First-principles data

non-crystalline S$_{0.44}$Te$_{0.32}$Ge$_{0.18}$Si$_{0.06}$; r2SCAN with HSE06's shift (remark: a learned potential made the glass); n(1550 nm) 2.818
amorphous Si48As22Se30; r2SCAN with HSE06's shift (remark: a learned potential made the glass); n(1550 nm) 2.921
non-crystalline Se$_{0.58}$Te$_{0.24}$P$_{0.11}$S$_{0.07}$; r2SCAN with HSE06's shift (remark: a learned potential made the glass); n(1550 nm) 3.145
non-crystalline Sb$_{0.6}$Te$_{0.17}$S$_{0.16}$Si$_{0.07}$; r2SCAN with HSE06's shift (remark: a learned potential made the glass); n(1550 nm) 5.005
non-crystalline Se$_{0.85}$Ge$_{0.15}$; r2SCAN with HSE06's shift (remark: a learned potential made the glass); n(1550 nm) 2.572
amorphous As18Te69Se13; r2SCAN with HSE06's shift (remark: a learned potential made the glass); n(1550 nm) 4.493
non-crystalline As$_{0.41}$S$_{0.36}$Se$_{0.23}$; r2SCAN with HSE06's shift (remark: a learned potential made the glass); n(1550 nm) 2.635
amorphous Sb28Ge14Se58; r2SCAN with HSE06's shift (remark: a learned potential made the glass); n(1550 nm) 3.115
non-crystalline Te$_{0.5}$As$_{0.26}$Se$_{0.24}$; r2SCAN with HSE06's shift (remark: a learned potential made the glass); n(1550 nm) 3.972
non-crystalline Te$_{0.32}$As$_{0.3}$Ge$_{0.2}$Sb$_{0.18}$; r2SCAN with HSE06's shift (remark: a learned potential made the glass); n(1550 nm) 4.801
amorphous Si20Ag18S62; r2SCAN with HSE06's shift (remark: a learned potential made the glass); n(1550 nm) 2.241
non-crystalline Ge$_{0.49}$Te$_{0.31}$S$_{0.13}$Sb$_{0.07}$; r2SCAN with HSE06's shift (remark: a learned potential made the glass); n(1550 nm) 4.521
amorphous Ge29As5Se66; r2SCAN with HSE06's shift (remark: a learned potential made the glass); n(1550 nm) 2.489
non-crystalline Te$_{0.5}$S$_{0.35}$Si$_{0.1}$As$_{0.05}$; r2SCAN with HSE06's shift (remark: a learned potential made the glass); n(1550 nm) 3.540
non-crystalline Te$_{0.45}$As$_{0.4}$Se$_{0.15}$; r2SCAN with HSE06's shift (remark: a learned potential made the glass); n(1550 nm) 4.000
non-crystalline Se$_{0.56}$Ge$_{0.23}$Sb$_{0.21}$; r2SCAN with HSE06's shift (remark: a learned potential made the glass); n(1550 nm) 3.221
non-crystalline Se$_{0.75}$Ge$_{0.16}$Sb$_{0.09}$; r2SCAN with HSE06's shift (remark: a learned potential made the glass); n(1550 nm) 2.658
non-crystalline Te$_{0.59}$S$_{0.36}$As$_{0.05}$; r2SCAN with HSE06's shift (remark: a learned potential made the glass); n(1550 nm) 4.079
non-crystalline Se$_{0.53}$Te$_{0.42}$Ge$_{0.05}$; r2SCAN with HSE06's shift (remark: a learned potential made the glass); n(1550 nm) 4.121
non-crystalline As$_{0.5}$Te$_{0.3}$Sb$_{0.12}$P$_{0.08}$; r2SCAN with HSE06's shift (remark: a learned potential made the glass); n(1550 nm) 5.000
non-crystalline Te$_{0.51}$Ge$_{0.27}$Se$_{0.22}$; r2SCAN with HSE06's shift (remark: a learned potential made the glass); n(1550 nm) 3.676
non-crystalline Sb$_{0.52}$Te$_{0.32}$Si$_{0.16}$; r2SCAN with HSE06's shift (remark: a learned potential made the glass); n(1550 nm) 5.106
non-crystalline Te$_{0.74}$Ge$_{0.26}$; r2SCAN with HSE06's shift (remark: a learned potential made the glass); n(1550 nm) 4.467
non-crystalline Se$_{0.5}$Te$_{0.28}$Ge$_{0.22}$; r2SCAN with HSE06's shift (remark: a learned potential made the glass); n(1550 nm) 2.829
non-crystalline Te$_{0.41}$S$_{0.38}$Si$_{0.12}$Ge$_{0.09}$; r2SCAN with HSE06's shift (remark: a learned potential made the glass); n(1550 nm) 3.390
non-crystalline Te$_{0.5}$S$_{0.38}$Si$_{0.12}$; r2SCAN with HSE06's shift (remark: a learned potential made the glass); n(1550 nm) 3.665
non-crystalline S$_{0.45}$Ge$_{0.3}$Te$_{0.2}$Se$_{0.05}$; r2SCAN with HSE06's shift (remark: a learned potential made the glass); n(1550 nm) 2.537
non-crystalline Se$_{0.48}$Te$_{0.47}$Ge$_{0.05}$; r2SCAN with HSE06's shift (remark: a learned potential made the glass); n(1550 nm) 4.054
amorphous Sb20Ge15Se65; r2SCAN with HSE06's shift (remark: a learned potential made the glass); n(1550 nm) 2.845
non-crystalline Se$_{0.41}$Te$_{0.39}$As$_{0.2}$; r2SCAN with HSE06's shift (remark: a learned potential made the glass); n(1550 nm) 3.815
amorphous Ge50As13Sn6Se31; r2SCAN with HSE06's shift (remark: a learned potential made the glass); n(1550 nm) 4.299
amorphous Si25Sb15Se60; r2SCAN with HSE06's shift (remark: a learned potential made the glass); n(1550 nm) 2.468